Calculated properties

According to r²SCAN+rVV10, WF6 adsorbed on hydroxylated β-Ga2O3(010) with 5.8 terminal OH and 5.8 bridging OH per nm² (coverage 0.73 per nm², intact) (remark: at best metastable, as a reacted form is lower in r2SCAN+rVV10; a bond of the surface opens) has a shortest bond from adsorbate F to surface Ga of 2.02 Å, a shortest bond from adsorbate W to surface O of 1.83 Å, a smallest H-acceptor separation among surface-donated O-H···F hydrogen bonds of 1.81 Å and a largest W-F bond length change, adsorbed minus free molecule of 0.245 Å.
According to r²SCAN+rVV10, atomic F adsorbed on GaAs(100)-(2×2), ending in As dimers with one H each (coverage 0.78 per nm²) (remark: a self-trapped state could be lower; the gap nearly closes, so it's sensitive to the cell and method) has a shortest bond from adsorbate F to surface Ga of 1.85 Å.
At the r²SCAN+rVV10 level, HF adsorbed on GaN(0001) with 3/4 ML Cl (three Cl per four top Ga atoms) (coverage 0.95 per nm², intact) (remark: distant slab atoms move, so it may depend on the cell's size; the slab has an unscreened polarization field) shows a shortest bond from adsorbate F to surface Ga of 1.96 Å, a d_min(H···Cl) for F-H···Cl hydrogen bonds donated by the adsorbate of 1.68 Å and a largest F-H bond length change, adsorbed minus free molecule of 0.113 Å.